Y2Re4Si2BC in C2/m was studied in PBEsol, where its mass per unit volume equals 10.63 g/cm3, its ⟨dNN⟩ equals 2.220 Å, its cell length a equals 10.89 Å, its unit-cell edge length b equals 3.960 Å, its c lattice constant equals 7.260 Å and its conventional-cell β equals 90.84 degrees.
ordered PdSe1.5S0.5 in Pc was studied in optB88-vdW (remark: doubtful: it includes the strain energy of another functional's geometry), where its formation energy per atom equals -0.2 eV/atom.
In6P3Sb2As in P31m was studied in PBEsol (remark: doubtful: the k-mesh, or the interpolation on it, may be too coarse), where its elastic-constant Debye temperature TD equals 222.7 K.
Within TPSS, a (110)-oriented tetragonal LiInO2 surface (6.1 Å film) (remark: doubtful: it includes the strain energy of another functional's geometry) is found to have a surface energy of 1.4 J m-2.